First-principles data

- Sr2PtTeO6 (I4/m), +0.75% biaxial strain in the (100) plane: SevenNet-l3i5 (machine-learned potential) E_strained − E_unstrained 0.909 meV/atom, average in-plane stress (tensile positive) 1.386 GPa
- MgZn6O7 (magnesium zinc oxide) (C2/m), -1.2% [010] uniaxial strain: rigid-ion Morse (force field) E_strained − E_unstrained 1.211 meV/atom, uniaxial stress (tension positive) -3.560 GPa
- carbon (C), 2D slab, uniaxial strain of +2.4% in the sheet plane, transverse to the shortest primitive vector: LCBOP (force field) E_strained − E_unstrained 14.13 meV/atom, uniaxial stress as force per unit width (positive for tension) 7.084 N/m
- ordered Hf0.25Zr0.75O2 (I-42m), -1.5% (110) biaxial strain: DFT (PBEsol) E_strained − E_unstrained 4.819 meV/atom, average in-plane stress (tensile positive) -4.788 GPa
- NaLaSn2O6 (sodium lanthanum tin oxide) (I-42m), +1% (110) biaxial strain: MACE-MPA-0 (machine-learned potential) E_strained − E_unstrained 2.343 meV/atom, average in-plane stress (tensile positive) 2.776 GPa
- Al5InSb6 (aluminum indium antimonide) (P31m), under biaxial strain of +2% in the (0001) plane, other dimensions fixed: PET-OMat-S (machine-learned potential) E_strained − E_unstrained 8.406 meV/atom, average in-plane stress (tensile positive) 2.079 GPa
- L12 Pd3Sn (Pm-3m), +0.5% [111] uniaxial strain: MACE-MPA-0+D3(BJ) (machine-learned potential) E_strained − E_unstrained 0.258 meV/atom, uniaxial stress (tension positive) 1.028 GPa
- SrTl (Pm-3m), +1.2% biaxial strain in the (001) plane: MACE-MPA-0 (machine-learned potential) E_strained − E_unstrained 1.548 meV/atom, average in-plane stress (tensile positive) 0.589 GPa
- YSc2N3 (yttrium scandium nitride) (P-3m1), -1% [0001] uniaxial strain: DFT (PBEsol) E_strained − E_unstrained 1.368 meV/atom, uniaxial stress (tension positive) -3.613 GPa
- α-Fe2O3 (R-3c), +4.5% biaxial strain in the (0001) plane: MACE-MPA-0 (machine-learned potential) E_strained − E_unstrained 44.26 meV/atom, average in-plane stress (tensile positive) 15.00 GPa
- Na3CuO2 (sodium copper oxide) (Ibam), under biaxial strain of -2.4% in the (001) plane, other dimensions fixed: DFT (PBEsol) E_strained − E_unstrained 8.456 meV/atom, average in-plane stress (tensile positive) -3.920 GPa
- germanium(II) sulfide (GeS) (R3m), +0.75% (0001) biaxial strain: PET-OMat-S (machine-learned potential) E_strained − E_unstrained 0.703 meV/atom, average in-plane stress (tensile positive) 0.593 GPa
- ordered Cd0.5Zn0.5Se (P3m1), -2% [1-100] uniaxial strain: PET-OMat-S (machine-learned potential) E_strained − E_unstrained 1.638 meV/atom, uniaxial stress (tension positive) -0.984 GPa
- wurtzite gallium(III) antimonide, +3.6% (0001) biaxial strain: DFT (PBEsol) E_strained − E_unstrained 23.46 meV/atom, average in-plane stress (tensile positive) 3.603 GPa
- cuprite (red copper oxide), under biaxial strain of +2.4% in the (001) plane, other dimensions fixed: rigid-ion Morse (force field) E_strained − E_unstrained 9.394 meV/atom, average in-plane stress (tensile positive) 4.520 GPa
- Zn2SiO4 (I-42d), +2.4% uniaxial strain along [001]: MACE-MPA-0 (machine-learned potential) E_strained − E_unstrained 1.746 meV/atom, uniaxial stress (tension positive) 1.972 GPa